When ordered Hg0.2Zn0.8S [R3m, No. 160] is calculated with GGA-PBE, the ΔE_f is -0.64 eV per atom.
We ran r2SCAN meta-GGA on CdZn2Se3 [P63mc] and found that its ΔE_f is -0.79 eV per atom.
We ran r2SCAN meta-GGA on MgCo6P4 [P-6m2] and found that its ΔE_f is -0.56 eV per atom.
When Li2EuTa2O7 [I4/mmm, No. 139] is calculated with PBE+U, the ΔE_f is -3.21 eV per atom.
When Ga5Al5C6As2 [P3m1, No. 156] is calculated with GGA-PBEsol, the ΔE_f is 0.24 eV per atom.
When Ga4TeSe2S [P3m1] is calculated with PBEsol+D3(BJ), the ΔE_f is -0.48 eV per atom.
When ZrVSi2 [P21/m] is calculated with RPBE (remark: doubtful: it includes the strain energy of another functional's geometry), the ΔE_f is -0.55 eV per atom.
We ran GGA-PBEsol on InGaNSb [P3m1, No. 156] and found that its ΔE_f is 0.10 eV per atom.
We ran SCAN on GeSiO4 [R-3m] (remark: doubtful: it includes the strain energy of another functional's geometry) and found that its ΔE_f is -2.28 eV per atom.
We ran GGA-PBEsol on HfTi2V2N5 [R-3m, No. 166] and found that its ΔE_f is -1.63 eV per atom.
When Sr2HfNbO6 [P4/mmm] is calculated with GGA-PBE (remark: doubtful: it includes the strain energy of another functional's geometry), the ΔE_f is -3.10 eV per atom.
We ran SevenNet-l3i5 (machine-learned potential) on BaSrZr2O6 [Fm-3m] and found that its ΔE_f is -3.21 eV per atom.